Simulation summary

r²SCAN run on garnet-type Cd3Sc2Ge3O12 finished: calculated VBM–CBM gap = 3.1 eV
r²SCAN run on YRhAs (Pnma) finished: mean Bader effective charge QB of Y = 1.68 e, mean Bader effective charge QB of Rh = -0.75 e, mean Bader effective charge QB of As = -0.93 e
r²SCAN+rVV10 run on C18H10S2 (P21/c) finished: electron effective mass at 4° from the a axis = 1.9 m₀, electron effective mass along [010] = 3.6 m₀, me* (4° from c*) = 16 m₀
r²SCAN run on HfPd8 (I4/mmm) finished: real relative permittivity (n² − k²) at 633 nm = -2.6, imaginary relative permittivity (2nk) at 633 nm = 18